Simulation summary

When Zr5GaSb3 in P63/mcm is calculated with DFT (r2SCAN), the Sb quadrupolar coupling constant C_Q (absolute value) is 83.5 MHz and the highest pure quadrupole resonance frequency of antimony is 22.9 MHz. When ScSe2S in Cmcm, #63 is calculated with r²SCAN+rVV10, the S quadrupolar coupling constant C_Q (absolute value) is 5.11 MHz and the highest pure quadrupole resonance frequency of sulfur is 2.56 MHz. We ran r²SCAN+rVV10 on CsErS2 in R-3m and found that its S quadrupolar coupling constant C_Q (absolute value) is 0.547 MHz and its highest pure quadrupole resonance frequency of sulfur is 0.274 MHz. When Ba2LaNbO6 in C2/m, #12 is calculated with DFT (r2SCAN), the La quadrupolar coupling constant C_Q (absolute value) is 26.7 MHz, the highest pure quadrupole resonance frequency of lanthanum is 5.47 MHz, the Nb-site V_zz is -0.81 ×10²¹ V/m², the η_Q(Nb) is 0.95, the Nb quadrupolar coupling constant C_Q (absolute value) is 6.24 MHz and the highest pure quadrupole resonance frequency of niobium is 0.959 MHz. We ran r²SCAN+rVV10 on C10H14Cl2CoN2O2 in P-1 and found that its Co quadrupolar coupling constant C_Q (absolute value) is 117 MHz, its highest pure quadrupole resonance frequency of cobalt is 24.1 MHz, its O-site V_zz is -14.8 ×10²¹ V/m², its η_Q(O) is 0.63, its O quadrupolar coupling constant C_Q (absolute value) is 9.15 MHz and its highest pure quadrupole resonance frequency of oxygen is 2.58 MHz. When Ca2PdPt3Zn4 in P-4m2 is calculated with DFT (r2SCAN), the Pd quadrupolar coupling constant C_Q (absolute value) is 154 MHz and the highest pure quadrupole resonance frequency of palladium is 46.3 MHz. We ran r²SCAN+rVV10 on KIBr in C2/m, #12 and found that its I quadrupolar coupling constant C_Q (absolute value) is 2050 MHz, its highest pure quadrupole resonance frequency of iodine is 615 MHz, its Br-site V_zz is 11.6 ×10²¹ V/m², its η_Q(Br) is 0.05, its Br quadrupolar coupling constant C_Q (absolute value) is 86.9 MHz and its highest pure quadrupole resonance frequency of bromine is 43.5 MHz. When ZnGaAl in I4mm is calculated with DFT (r2SCAN), the Ga quadrupolar coupling constant C_Q (absolute value) is 5.00 MHz, the highest pure quadrupole resonance frequency of gallium is 2.50 MHz, the Al-site V_zz is 0.52 ×10²¹ V/m², the η_Q(Al) is 0.00, the Al quadrupolar coupling constant C_Q (absolute value) is 1.85 MHz and the highest pure quadrupole resonance frequency of aluminum is 0.556 MHz. We ran DFT (r2SCAN) on ZrNi6In in P4/mmm, #123 and found that its In quadrupolar coupling constant C_Q (absolute value) is 2.65 MHz and its highest pure quadrupole resonance frequency of indium is 0.442 MHz. We ran r²SCAN+rVV10 on TiV2S6 in C2/m and found that its V quadrupolar coupling constant C_Q (absolute value) is 5.22 MHz and its highest pure quadrupole resonance frequency of vanadium is 1.11 MHz. We ran DFT (r2SCAN) on Ag3ZnAl2 in Pmmn and found that its Al quadrupolar coupling constant C_Q (absolute value) is 4.16 MHz and its highest pure quadrupole resonance frequency of aluminum is 1.23 MHz. We ran DFT (r2SCAN) on CmZnSbO in P4/nmm, #129 and found that its Sb quadrupolar coupling constant C_Q (absolute value) is 76.1 MHz, its highest pure quadrupole resonance frequency of antimony is 22.8 MHz, its O-site V_zz is -0.35 ×10²¹ V/m², its η_Q(O) is 0.00, its O quadrupolar coupling constant C_Q (absolute value) is 0.218 MHz and its highest pure quadrupole resonance frequency of oxygen is 0.065 MHz. When Nb3SBr7 in P3m1, #156 is calculated with r²SCAN+rVV10, the S quadrupolar coupling constant C_Q (absolute value) is 3.53 MHz and the highest pure quadrupole resonance frequency of sulfur is 1.76 MHz. We ran r²SCAN+rVV10 on Cs3As2Br6Cl3 in P-3m1, #164 and found that its Br quadrupolar coupling constant C_Q (absolute value) is 312 MHz, its highest pure quadrupole resonance frequency of bromine is 156 MHz, its Cl-site V_zz is 14.1 ×10²¹ V/m², its η_Q(Cl) is 0.01, its Cl quadrupolar coupling constant C_Q (absolute value) is 27.8 MHz and its highest pure quadrupole resonance frequency of chlorine is 13.9 MHz. We ran DFT (r2SCAN) on Y3RhPtIn3Ge in P-6 and found that its In quadrupolar coupling constant C_Q (absolute value) is 225 MHz, its highest pure quadrupole resonance frequency of indium is 37.5 MHz, its Ge-site V_zz is -10.6 ×10²¹ V/m², its η_Q(Ge) is 0.00, its Ge quadrupolar coupling constant C_Q (absolute value) is 50.1 MHz and its highest pure quadrupole resonance frequency of germanium is 8.34 MHz. We ran DFT (r2SCAN) on CoPt5As in P4/mmm, #123 and found that its As quadrupolar coupling constant C_Q (absolute value) is 22.4 MHz and its highest pure quadrupole resonance frequency of arsenic is 11.2 MHz. When A-site-ordered perovskite BaLaCo2O6 in P4/mmm is calculated with r²SCAN+U, the La quadrupolar coupling constant C_Q (absolute value) is 17.8 MHz, the highest pure quadrupole resonance frequency of lanthanum is 3.82 MHz, the Co-site V_zz is 14.3 ×10²¹ V/m², the η_Q(Co) is 0.00, the Co quadrupolar coupling constant C_Q (absolute value) is 145 MHz and the highest pure quadrupole resonance frequency of cobalt is 31.1 MHz. When CaCoP2O7 in P-1, #2 is calculated with r²SCAN+U, the Co quadrupolar coupling constant C_Q (absolute value) is 89.9 MHz and the highest pure quadrupole resonance frequency of cobalt is 18.7 MHz. We ran DFT (r2SCAN) on LaNi4Sn2 in I4/mcm, #140 and found that its Ni quadrupolar coupling constant C_Q (absolute value) is 7.46 MHz, its highest pure quadrupole resonance frequency of nickel is 3.73 MHz, its Sn-site V_zz is 8.42 ×10²¹ V/m² and its η_Q(Sn) is 0.20. When CsTl(SH)2 in I4/m, #87 is calculated with r²SCAN+rVV10, the S quadrupolar coupling constant C_Q (absolute value) is 27.3 MHz and the highest pure quadrupole resonance frequency of sulfur is 13.7 MHz. We ran DFT (r2SCAN) on RbGeON in Pca21, #29 and found that its Ge quadrupolar coupling constant C_Q (absolute value) is 30.4 MHz, its highest pure quadrupole resonance frequency of germanium is 5.00 MHz, its O-site V_zz is 9.90 ×10²¹ V/m², its η_Q(O) is 0.14, its O quadrupolar coupling constant C_Q (absolute value) is 6.13 MHz and its highest pure quadrupole resonance frequency of oxygen is 1.83 MHz. We ran DFT (r2SCAN) on Sr2Au4Sn3Ge in P-4m2 and found that its Ge quadrupolar coupling constant C_Q (absolute value) is 32.5 MHz and its highest pure quadrupole resonance frequency of germanium is 5.41 MHz. We ran DFT (r2SCAN) on Li3CaCrN3 in R-3, #148 and found that its Ca quadrupolar coupling constant C_Q (absolute value) is 1.56 MHz, its highest pure quadrupole resonance frequency of calcium is 0.335 MHz, its Cr-site V_zz is 3.60 ×10²¹ V/m², its η_Q(Cr) is 0.00, its Cr quadrupolar coupling constant C_Q (absolute value) is 13.0 MHz and its highest pure quadrupole resonance frequency of chromium is 6.52 MHz. When Tl3Mg2CoF9 in P-3m1, #164 is calculated with r²SCAN+U, the Co quadrupolar coupling constant C_Q (absolute value) is 91.0 MHz and the highest pure quadrupole resonance frequency of cobalt is 19.5 MHz. When V3Ru2Ga2 in R-3m is calculated with DFT (r2SCAN), the Ga quadrupolar coupling constant C_Q (absolute value) is 14.0 MHz and the highest pure quadrupole resonance frequency of gallium is 6.99 MHz. We ran r²SCAN+U on Cu2NiTaO6 in P1 and found that its Ta quadrupolar coupling constant C_Q (absolute value) is 1134 MHz and its highest pure quadrupole resonance frequency of tantalum is 239 MHz. We ran DFT (r2SCAN) on LaRh2SbP in P4/nmm, #129 and found that its Sb quadrupolar coupling constant C_Q (absolute value) is 8.26 MHz, its highest pure quadrupole resonance frequency of antimony is 2.48 MHz, its P-site V_zz is -2.82 ×10²¹ V/m² and its η_Q(P) is 0.00. When δ1-lithium zinc phosphate is calculated with DFT (r2SCAN), the Zn quadrupolar coupling constant C_Q (absolute value) is 6.07 MHz, the highest pure quadrupole resonance frequency of zinc is 1.66 MHz, the P-site V_zz is 0.41 ×10²¹ V/m² and the η_Q(P) is 0.94. We ran DFT (r2SCAN) on Rb2BaP2O7 in R32 and found that its Ba quadrupolar coupling constant C_Q (absolute value) is 68.4 MHz, its highest pure quadrupole resonance frequency of barium is 34.2 MHz, its P-site V_zz is 7.87 ×10²¹ V/m² and its η_Q(P) is 0.00. When CoMnPtO6 in P-31c, #163 is calculated with r²SCAN+U, the Mn quadrupolar coupling constant C_Q (absolute value) is 0.327 MHz, the highest pure quadrupole resonance frequency of manganese is 0.098 MHz, the O-site V_zz is -10.9 ×10²¹ V/m², the η_Q(O) is 0.61, the O quadrupolar coupling constant C_Q (absolute value) is 6.74 MHz and the highest pure quadrupole resonance frequency of oxygen is 1.90 MHz. When GeTaSe4 in C2/m, #12 is calculated with r²SCAN+rVV10, the Ta quadrupolar coupling constant C_Q (absolute value) is 744 MHz and the highest pure quadrupole resonance frequency of tantalum is 159 MHz. We ran DFT (r2SCAN) on NbV5Mo2 in I4/mmm and found that its Mo quadrupolar coupling constant C_Q (absolute value) is 0.400 MHz and its highest pure quadrupole resonance frequency of molybdenum is 0.114 MHz.